Simulation summary

Compound & Space group & System & Method & Result & expt. \\
\hline
FeCuO$_3$ & P2$_1$2$_1$2$_1$ & - & r2SCAN+U+rVV10 & bulk modulus 128 GPa & - \\
Mo$_2$VO$_6$ & P4$_2$/mnm & - & r2SCANh & energy of formation -2.27 eV per atom & - \\
MgNi2F6 & P42/mnm & - & r2SCAN+U & largest altermagnetic splitting 0.39 eV; mean altermagnetic splitting 0.050 eV; lead of the best altermagnetic order over the best other 0.1 meV per magnetic atom & - \\
AlAgTeSe & I2$_1$2$_1$2$_1$ & wavelength: 589 & HSE06 with independent particles, at long wavelengths & long-wave refractive index by independent particles on HSE06's bands 2.51; long-wave birefringence by independent particles on HSE06's bands 0.038 & - \\
diopside (CaMgSi2O6) & C2/c & (11-1) surface & DFT (r2SCAN) & surface energy 1.22 J/m² & - \\
IrRuCa$_2$O$_6$ & C2/m & - & DFT (r2SCAN) & bulk modulus 177 GPa & - \\
NiC$_2$O$_4$ (nickelous oxalate) & P2$_1$/c & - & r2SCAN+U & shear modulus 48 GPa; Young's modulus 116 GPa & - \\
Mn$_2$BaO$_4$ & Pbcn & - & r2SCAN+U & largest atomic moment 3.23 μB; magnetisation 0.00 T; lead of parallel spins over the best other order -76 meV per magnetic atom & - \\
In$_3$AgP$_2$Se$_2$ & P$\bar{4}$m2 & - & r2SCAN+rVV10 & bulk modulus 61 GPa & - \\
Ga$_2$Ag$_2$Se$_3$S & C2 & start: HSE06 & GW (G₀W₀@HSE06) & theoretical band gap 1.99 eV & - \\
ZnBa$_2$P$_2$(130) surface & Ibam & - & r2SCAN+rVV10 & surface energy 0.64 J/m² & - \\
LaGe (lanthanum monogermanide) & Pnma & - & DFT (r2SCAN) & density 6.51 g/cm³; energy above competing phases 14 meV/atom; cohesive energy 4.83 eV/atom; states at Fermi level 0.74 per eV per atom & - \\
Na$_4$PbO$_4$ (sodium orthoplumbate) & P$\bar{1}$ & - & DFT (r2SCAN) & net moment 0.00 μB per atom & - \\
In$_2$V$_3$C & P4$_1$32 & - & DFT (r2SCAN) & energy of formation -0.03 eV per atom & - \\
TaZrC$_2$ & R$\bar{3}$m & - & DFT (r2SCAN) & energy of formation -0.89 eV per atom & - \\
BaO & P63/mmc & - & r2SCAN+rVV10 & volume 24.6 Å³ per atom & - \\
MoTi$_3$C$_4$ & R$\bar{3}$m & - & DFT (r2SCAN) & shear modulus 209 GPa; Young's modulus 504 GPa & - \\
BaMg4Si3 & P4/mmm & (101) surface & DFT (r2SCAN) & surface energy 0.81 J/m² & - \\
In$_8$AgMg$_2$ & P4/mmm & - & DFT (r2SCAN) & energy of formation -0.04 eV per atom & - \\
Be$_{15}$Co$_8$Hf$_6$ & Fm$\bar{3}$m & - & PBEsol+DMFT at 600 K with a fixed double counting & magnetic ions' share of the states at the poorer edge of the gap by DMFT, taken as 0 if there is no gap or a wide band sets it 0.00 % & - \\
MoTi$_2$C$_2$(010) surface & C2/m & - & DFT (r2SCAN) & surface energy 1.93 J/m² & - \\
Zn$_2$As$_2$O$_7$ (zinc pyroarsenate) & C2/m & - & DFT (r2SCAN) & energy of formation -1.47 eV per atom & - \\
Hf$_3$N$_4$ (trihafnium tetranitride) & Pnma & - & r2SCAN+rVV10 & density 12.32 g/cm³; cohesive energy 7.49 eV/atom & Hf3N4 (cubic (c-Hf3N4), I-43d): density 13.06 g/cm³ \\
OsTh$_3$C$_3$ & Cmcm & - & DFT (r2SCAN) & energy of formation -0.38 eV per atom & - \\